Calculations on a Ga atom (bonded to 4 O; 3.53 Å from the defect) at an O vacancy (charge 0; the missing O was bonded to 2 In, 1 Ga and 1 Zn; nearest metals Ga at 2.0 Å, Zn at 2.5 Å, In at 2.6 Å, In at 2.9 Å and Zn at 3.3 Å) in low-density a-InGaZnO4 model with ρ = 4.75 g·cm⁻³ with HSE06 on r²SCAN geometries (remark: such values missed their lab check; a learned potential made the glass) yield a ⁷¹Ga quadrupolar coupling constant C_Q of 17.5 MHz.